[PET-OMat-S (machine-learned potential)] hexagonal In₃Cu₂Y₃(101̄0) surface (P6̄2m), film thickness 6.5 Å: E_surf = 1.2 J/m2
[r²SCAN] hexagonal Sn₃Pd₃Mg₂(101̄1) surface (P6₃/mcm), film thickness 10.9 Å: E_surf = 0.7 J/m2
[MS-PBEl] rhombohedral TlAgO₂(112̄0) surface (R3̄m), film thickness 12.0 Å (remark: doubtful: it includes the strain energy of another functional's geometry): E_surf = 0.4 J/m2
[SevenNet-l3i5 (machine-learned potential)] monoclinic IrPTe(001) surface (P2₁/c), film thickness 6.0 Å: E_surf = 0.6 J/m2